Simulation summary

HISS run on Ga2AlN2P (space group Imm2), (100) face, 8.5 Å thick layer (remark: doubtful: it includes the strain energy of another functional's geometry) finished: surface energy = 1.06 J/m²
r2SCAN+D4 run on lithium oxide Li2O (space group P42/mnm), (100) face, 10.7 Å thick layer finished: surface energy = 1.01 J/m²